First-principles data

Rh4FeHf5 (space group P4/mmm) | DFT (r2SCAN) | elastic constant C11 214 GPa | elastic constant C12 174 GPa | elastic constant C13 137 GPa | elastic constant C33 265 GPa | elastic constant C44 56.0 GPa | elastic constant C66 60.6 GPa
Ir2RhLa4 (space group C2/m) | DFT (r2SCAN) | elastic constant C44 19.0 GPa | elastic constant C55 14.2 GPa | elastic constant C66 22.8 GPa | elastic constant C15 -4.7 GPa | elastic constant C25 -3.3 GPa | elastic constant C35 -2.9 GPa
C10H8Br2CdI2N2 (space group P2_1/c) | r²SCAN+rVV10 | elastic constant C44 12.5 GPa | elastic constant C55 3.9 GPa | elastic constant C66 4.8 GPa | elastic constant C15 0.4 GPa | elastic constant C25 4.0 GPa | elastic constant C35 3.1 GPa
RhSiTe3 (space group R-3) | r²SCAN+rVV10 | elastic constant C11 129 GPa | elastic constant C12 38.6 GPa | elastic constant C13 17.6 GPa | elastic constant C33 27.0 GPa | elastic constant C44 9.5 GPa | elastic constant C14 -0.3 GPa
AuRhY2C (space group P4/mmm) | DFT (r2SCAN) | elastic constant C11 212 GPa | elastic constant C12 51.0 GPa | elastic constant C13 61.6 GPa | elastic constant C33 380 GPa | elastic constant C44 36.9 GPa | elastic constant C66 46.2 GPa
Bi2BaF12 (space group P1) | r²SCAN+rVV10 | elastic constant C24 3.0 GPa | elastic constant C25 4.0 GPa | elastic constant C26 -6.8 GPa | elastic constant C34 -2.0 GPa | elastic constant C35 1.4 GPa | elastic constant C36 0.7 GPa
FeZrP (space group Pnma) | DFT (r2SCAN) | elastic constant C11 303 GPa | elastic constant C12 131 GPa | elastic constant C13 76.2 GPa | elastic constant C22 278 GPa | elastic constant C23 103 GPa | elastic constant C33 239 GPa
C12H8AgN3O3S (space group P-1) | r²SCAN+rVV10 | elastic constant C11 16.9 GPa | elastic constant C12 14.2 GPa | elastic constant C13 15.5 GPa | elastic constant C22 20.3 GPa | elastic constant C23 16.0 GPa | elastic constant C33 42.5 GPa
KSbI4 (space group C2/m) | r²SCAN+rVV10 | elastic constant C11 18.9 GPa | elastic constant C12 8.2 GPa | elastic constant C13 8.0 GPa | elastic constant C22 26.3 GPa | elastic constant C23 6.6 GPa | elastic constant C33 22.0 GPa
Sc2RhCu (space group Fm-3m) | DFT (r2SCAN) | elastic constant C11 170 GPa | elastic constant C12 96.6 GPa | elastic constant C44 47.1 GPa
BaCuBi3 (space group Pmn21) | r²SCAN+rVV10 | elastic constant C11 80.6 GPa | elastic constant C12 40.2 GPa | elastic constant C13 34.8 GPa | elastic constant C22 57.8 GPa | elastic constant C23 43.5 GPa | elastic constant C33 68.7 GPa
Zn2Au8Sc (space group C2/m) | DFT (r2SCAN) | elastic constant C46 6.5 GPa
Sr2AgBi2 (space group C2/m) | r²SCAN+rVV10 | elastic constant C11 62.7 GPa | elastic constant C12 23.5 GPa | elastic constant C13 23.6 GPa | elastic constant C22 75.3 GPa | elastic constant C23 25.2 GPa | elastic constant C33 68.8 GPa
CuSbTe (space group C2/m) | r²SCAN+rVV10 | elastic constant C44 12.5 GPa | elastic constant C55 8.5 GPa | elastic constant C66 7.7 GPa | elastic constant C15 -0.3 GPa | elastic constant C25 -3.2 GPa | elastic constant C35 -6.1 GPa
Zn2HfSc3 (space group P4/mmm) | DFT (r2SCAN) | elastic constant C11 135 GPa | elastic constant C12 42.7 GPa | elastic constant C13 67.1 GPa | elastic constant C33 109 GPa | elastic constant C44 79.1 GPa | elastic constant C66 51.9 GPa
Mn3O4F2 (space group P-1) | r²SCAN+U | elastic constant C24 -35.7 GPa | elastic constant C25 -7.4 GPa | elastic constant C26 -1.2 GPa | elastic constant C34 0.9 GPa | elastic constant C35 5.5 GPa | elastic constant C36 16.8 GPa